Computed values

With DFT (r2SCAN), we obtain for Hf5Ru4Ir [P4/mmm] an imaginary part of the interband dielectric function at 3 eV of 16 and an imaginary part of the interband dielectric function at 5 eV of 14.

Calculations on Ga5GeMg6 [Cmmm] with DFT (r2SCAN) yield an imaginary part of the interband dielectric function at 3 eV of 17 and an imaginary part of the interband dielectric function at 5 eV of 2.5.

Calculations on La6Mg23Sb [Fm-3m] with DFT (r2SCAN) yield an imaginary part of the interband dielectric function at 0.5 eV of 87, an imaginary part of the interband dielectric function at 0.75 eV of 73, an imaginary part of the interband dielectric function at 1 eV of 47, an imaginary part of the interband dielectric function at 1.25 eV of 35, an imaginary part of the interband dielectric function at 1.5 eV of 30 and an imaginary part of the interband dielectric function at 2 eV of 19.

Calculations on Au2BaSbSn [I-4m2] with r2SCAN+rVV10 yield an imaginary part of the interband dielectric function at 3 eV of 11 and an imaginary part of the interband dielectric function at 5 eV of 5.9.

Calculations on As4SSn5 [I4/mmm] with DFT (r2SCAN) yield an imaginary part of the interband dielectric function at 0.5 eV of 111, an imaginary part of the interband dielectric function at 0.75 eV of 47, an imaginary part of the interband dielectric function at 1 eV of 19, an imaginary part of the interband dielectric function at 1.25 eV of 19, an imaginary part of the interband dielectric function at 1.5 eV of 20 and an imaginary part of the interband dielectric function at 2 eV of 43.

With DFT (r2SCAN), we obtain for Pd15Sc4Sn [P4/mmm] an imaginary part of the interband dielectric function at 3 eV of 13 and an imaginary part of the interband dielectric function at 5 eV of 7.1.

With DFT (r2SCAN), we obtain for Ba2In4PdRh [Amm2] an imaginary part of the interband dielectric function at 3 eV of 11 and an imaginary part of the interband dielectric function at 5 eV of 4.4.

Calculations on NbVW [Imma] with DFT (r2SCAN) yield an imaginary part of the interband dielectric function at 3 eV of 20 and an imaginary part of the interband dielectric function at 5 eV of 19.

With DFT (r2SCAN), we obtain for AuRu3Y4 [P4/mmm] an imaginary part of the interband dielectric function at 0.5 eV of 81, an imaginary part of the interband dielectric function at 0.75 eV of 48, an imaginary part of the interband dielectric function at 1 eV of 33, an imaginary part of the interband dielectric function at 1.25 eV of 19, an imaginary part of the interband dielectric function at 1.5 eV of 21 and an imaginary part of the interband dielectric function at 2 eV of 12.

Calculations on Cu5Y6 [Immm] with DFT (r2SCAN) yield an imaginary part of the interband dielectric function at 3 eV of 6.4 and an imaginary part of the interband dielectric function at 5 eV of 7.5.

Calculations on GaSb2Zr6 [P-62m] with DFT (r2SCAN) yield an imaginary part of the interband dielectric function at 0.5 eV of 36, an imaginary part of the interband dielectric function at 0.75 eV of 35, an imaginary part of the interband dielectric function at 1 eV of 32, an imaginary part of the interband dielectric function at 1.25 eV of 34, an imaginary part of the interband dielectric function at 1.5 eV of 33 and an imaginary part of the interband dielectric function at 2 eV of 21.

With DFT (r2SCAN), we obtain for Sc3RuZn2 [Cmmm] an imaginary part of the interband dielectric function at 0.5 eV of 67, an imaginary part of the interband dielectric function at 0.75 eV of 31, an imaginary part of the interband dielectric function at 1 eV of 17, an imaginary part of the interband dielectric function at 1.25 eV of 14, an imaginary part of the interband dielectric function at 1.5 eV of 14 and an imaginary part of the interband dielectric function at 2 eV of 18.

With DFT (r2SCAN), we obtain for Ca2GePt4Sb3 [P-4m2] an imaginary part of the interband dielectric function at 0.5 eV of 51, an imaginary part of the interband dielectric function at 0.75 eV of 36, an imaginary part of the interband dielectric function at 1 eV of 25, an imaginary part of the interband dielectric function at 1.25 eV of 22, an imaginary part of the interband dielectric function at 1.5 eV of 18 and an imaginary part of the interband dielectric function at 2 eV of 11.

With DFT (r2SCAN), we obtain for Cu2InPr [Fm-3m] an imaginary part of the interband dielectric function at 3 eV of 13 and an imaginary part of the interband dielectric function at 5 eV of 10.

Calculations on Zr2TiAs2 [P4/mbm] with DFT (r2SCAN) yield an imaginary part of the interband dielectric function at 3 eV of 16 and an imaginary part of the interband dielectric function at 5 eV of 11.

With DFT (r2SCAN), we obtain for In4Sn3 [R-3m] an imaginary part of the interband dielectric function at 0.5 eV of 83, an imaginary part of the interband dielectric function at 0.75 eV of 122, an imaginary part of the interband dielectric function at 1 eV of 64, an imaginary part of the interband dielectric function at 1.25 eV of 53, an imaginary part of the interband dielectric function at 1.5 eV of 42 and an imaginary part of the interband dielectric function at 2 eV of 18.

With DFT (r2SCAN), we obtain for AuIn2Sc [I4/mmm] an imaginary part of the interband dielectric function at 3 eV of 12 and an imaginary part of the interband dielectric function at 5 eV of 6.5.

With DFT (r2SCAN), we obtain for MgPd2Pt5 [I4/mmm] an imaginary part of the interband dielectric function at 0.5 eV of 150, an imaginary part of the interband dielectric function at 0.75 eV of 84, an imaginary part of the interband dielectric function at 1 eV of 57, an imaginary part of the interband dielectric function at 1.25 eV of 46, an imaginary part of the interband dielectric function at 1.5 eV of 39 and an imaginary part of the interband dielectric function at 2 eV of 27.

Calculations on Sc5CoPd4 [P4/mmm] with DFT (r2SCAN) yield an imaginary part of the interband dielectric function at 0.5 eV of 36, an imaginary part of the interband dielectric function at 0.75 eV of 26, an imaginary part of the interband dielectric function at 1 eV of 19, an imaginary part of the interband dielectric function at 1.25 eV of 13, an imaginary part of the interband dielectric function at 1.5 eV of 9.0 and an imaginary part of the interband dielectric function at 2 eV of 7.3.

With DFT (r2SCAN), we obtain for Zr11Sb18 [I-42d] an imaginary part of the interband dielectric function at 0.5 eV of 63, an imaginary part of the interband dielectric function at 0.75 eV of 41, an imaginary part of the interband dielectric function at 1 eV of 30, an imaginary part of the interband dielectric function at 1.25 eV of 20, an imaginary part of the interband dielectric function at 1.5 eV of 19 and an imaginary part of the interband dielectric function at 2 eV of 19.

With DFT (r2SCAN), we obtain for Ca2Cu2Zn3 [C2/m] an imaginary part of the interband dielectric function at 3 eV of 6.3 and an imaginary part of the interband dielectric function at 5 eV of 4.1.

With DFT (r2SCAN), we obtain for CdLiSr3 [Cmcm] an imaginary part of the interband dielectric function at 3 eV of 4.1 and an imaginary part of the interband dielectric function at 5 eV of 1.7.

With DFT (r2SCAN), we obtain for CaIr2Zn4 [I4/mmm] an imaginary part of the interband dielectric function at 0.5 eV of 112, an imaginary part of the interband dielectric function at 0.75 eV of 52, an imaginary part of the interband dielectric function at 1 eV of 34, an imaginary part of the interband dielectric function at 1.25 eV of 20, an imaginary part of the interband dielectric function at 1.5 eV of 10 and an imaginary part of the interband dielectric function at 2 eV of 7.8.

Calculations on GeRh4Zn5 [C2/m] with DFT (r2SCAN) yield an imaginary part of the interband dielectric function at 3 eV of 11 and an imaginary part of the interband dielectric function at 5 eV of 9.1.

With DFT (r2SCAN), we obtain for Au3Ga3La [Pmmn] an imaginary part of the interband dielectric function at 0.5 eV of 74, an imaginary part of the interband dielectric function at 0.75 eV of 63, an imaginary part of the interband dielectric function at 1 eV of 47, an imaginary part of the interband dielectric function at 1.25 eV of 35, an imaginary part of the interband dielectric function at 1.5 eV of 26 and an imaginary part of the interband dielectric function at 2 eV of 18.

With DFT (r2SCAN), we obtain for AgLi [I4_1/amd] an imaginary part of the interband dielectric function at 0.5 eV of 46, an imaginary part of the interband dielectric function at 0.75 eV of 49, an imaginary part of the interband dielectric function at 1 eV of 27, an imaginary part of the interband dielectric function at 1.25 eV of 16, an imaginary part of the interband dielectric function at 1.5 eV of 9.2 and an imaginary part of the interband dielectric function at 2 eV of 6.5.

Calculations on Y4Ru3Pd [P4/mmm] with DFT (r2SCAN) yield an imaginary part of the interband dielectric function at 0.5 eV of 59, an imaginary part of the interband dielectric function at 0.75 eV of 28, an imaginary part of the interband dielectric function at 1 eV of 26, an imaginary part of the interband dielectric function at 1.25 eV of 19, an imaginary part of the interband dielectric function at 1.5 eV of 17 and an imaginary part of the interband dielectric function at 2 eV of 13.

With DFT (r2SCAN), we obtain for Al3Hf2Ir2NiTi [Amm2] an imaginary part of the interband dielectric function at 0.5 eV of 17, an imaginary part of the interband dielectric function at 0.75 eV of 20, an imaginary part of the interband dielectric function at 1 eV of 32, an imaginary part of the interband dielectric function at 1.25 eV of 55, an imaginary part of the interband dielectric function at 1.5 eV of 35 and an imaginary part of the interband dielectric function at 2 eV of 24.

Calculations on Ga6Pu [P4/nbm] with DFT (r2SCAN) yield an imaginary part of the interband dielectric function at 3 eV of 27 and an imaginary part of the interband dielectric function at 5 eV of 7.4.

With r2SCAN+rVV10, we obtain for BaBiCa [P4/nmm] an imaginary part of the interband dielectric function at 0.5 eV of 14, an imaginary part of the interband dielectric function at 0.75 eV of 7.2, an imaginary part of the interband dielectric function at 1 eV of 4.0, an imaginary part of the interband dielectric function at 1.25 eV of 5.3, an imaginary part of the interband dielectric function at 1.5 eV of 5.7 and an imaginary part of the interband dielectric function at 2 eV of 5.2.

With DFT (r2SCAN), we obtain for Mg2Sr2Zn [C2/c] an imaginary part of the interband dielectric function at 3 eV of 4.9 and an imaginary part of the interband dielectric function at 5 eV of 2.3.

With DFT (r2SCAN), we obtain for Ag6AlSb [P4/mmm] an imaginary part of the interband dielectric function at 3 eV of 11 and an imaginary part of the interband dielectric function at 5 eV of 5.0.